{"formula": "AgLiIn2Se4", "sg": "I-4", "xc": "PET-OMat-S (machine-learned potential)", "average volume per atom [Å³ per atom]": 28}
{"formula": "Ti3ZnAl2", "sg": "P4/mmm", "xc": "DFT-LDA", "average volume per atom [Å³ per atom]": 15}